Calculated properties

crystal; case; method; remark; result
bare W(110); "band of the C-H stretch of CH3 bonded to N (the lower in wavenumber of 2 such; 2 modes per cell) at the reacting site after the step SiMe3(NMe2) → SiMe3* + NMe2*, 1.1 nm² cell"; r2SCAN+rVV10; "such values missed their lab check in r2SCAN+rVV10; the product may have lower forms"; "mean harmonic wavenumber weighted by IR intensity 2871 cm^-1; 0→1 transition wavenumber (Morse oscillator estimate) 2714 cm^-1; harmonic wavenumber after deuteration (H → D) 2074 cm^-1"
the reaction Mo(HBr)(NH2)Br* → Mo(NH2)Br* + HBr* on Mo/N-terminated β-Mo2N(001); -; RPBE//rev-vdW-DF2; "this method puts whole depositions too far uphill; the program warned about an electronic state"; ΔE_rxn (species adsorbed separately) 0.03 eV